HgO (P3₂21), positive charge carriers (holes) | PBEsol on HSE06 bands + SOC | drift mobility at 300 K 7.3 cm²/(V s) | weighted mobility at 300 K 53 cm²/(V s) | diffusion coefficient at 300 K 0.19 cm²/s | momentum relaxation time at 300 K 7.1 fs | acoustic branches share of resistance to nearest 5 percent 0.00 | conductivity mass at 300 K 1.7 m_e
HfO₂ (Pca2₁), positive charge carriers (holes) | PBEsol on HSE06 bands + SOC | drift mobility at 300 K 8.6 cm²/(V s) | weighted mobility at 300 K 35 cm²/(V s) | diffusion coefficient at 300 K 0.22 cm²/s | momentum relaxation time at 300 K 9.9 fs | acoustic branches share of resistance to nearest 5 percent 15 | conductivity mass at 300 K 2.0 m_e